{"formula": "In2Sr5As6", "sg": "Pbam, #55", "xc": "DFT-HSE06", "theoretical direct band gap [eV]": 0.75, "theoretical Eg (with SOC) [eV]": 0.74}
{"formula": "Cr2Ra2FrF11", "sg": "I4/mmm, #139", "xc": "r2SCAN+U", "electron effective mass [m_0]": 5.90}
{"formula": "K2SnN6H12", "sg": "R-3, #148", "xc": "DFT-r2SCAN", "shear elastic modulus [GPa]": 6.0, "Young's modulus E [GPa]": 15.6, "Poisson's ratio σ": 0.31, "density [g cm⁻³]": 2.11, "bulk modulus (K) [GPa]": 12.3, "Ranganathan–Ostoja-Starzewski anisotropy index": 5.6, "experiment": "K2SnN6H12 (R-3m): density = 2.15 g/cm³ (powder)"}
{"formula": "NbSnTe2", "sg": "P-6m2, #187", "xc": "r2SCAN+rVV10", "remark": "metallic, and in good metals electrons carry most of the heat", "K/μ": 2.78, "vl [km s⁻¹]": 3.37, "shear wave velocity [km s⁻¹]": 1.66, "mean acoustic wave velocity [km s⁻¹]": 1.87, "ΘD [K]": 183, "glass limit of κ_lat [W m⁻¹ K⁻¹]": 0.40}
{"formula": "BaGeSe2", "sg": "Pmc21, #26", "xc": "r2SCAN+rVV10", "shear elastic modulus [GPa]": 23.0, "Young's modulus E [GPa]": 57.7, "Poisson's ratio σ": 0.25, "density [g cm⁻³]": 5.31, "bulk modulus (K) [GPa]": 39.0, "Ranganathan–Ostoja-Starzewski anisotropy index": 0.43}
{"formula": "AgTeSe2", "sg": "P4/mmm, #123", "xc": "r2SCAN+rVV10", "remark": "metallic, and in good metals electrons carry most of the heat", "K/μ": 3.54, "vl [km s⁻¹]": 3.78, "shear wave velocity [km s⁻¹]": 1.71, "mean acoustic wave velocity [km s⁻¹]": 1.93, "ΘD [K]": 201, "glass limit of κ_lat [W m⁻¹ K⁻¹]": 0.49}
{"formula": "Mn3KCs4Br12", "sg": "Im-3m, #229", "xc": "r2SCAN+U+rVV10", "average Bader volume per Cs atom [Å³]": 39.0, "average Bader volume per K atom [Å³]": 18.2, "average Bader volume per Mn atom [Å³]": 11.8, "average Bader volume per Br atom [Å³]": 37.6}
{"formula": "Cr5Ti", "sg": "Cmmm, #65", "xc": "DFT-r2SCAN", "enthalpy of formation [eV per atom]": 0.1}